Task: estimate the r²SCAN result for the (001) facet of CrBr₂ (chromium bromide) in P4₂/mnm, No. 136 (t_film = 9.4 Å).
Answer: largest single-site spin moment (m_max) 3.683 μ_B

Q: What does LDA give for an As atom occupying a N lattice site (next to 2 Ga and 4 Sc) in ordered Sc₀.₅In₀.₂₅Ga₀.₂₅N in Pmmm, No. 47 (on 1 of 16 sublattice sites)?
A: The computed HOMO-LUMO gap is 0.000 eV.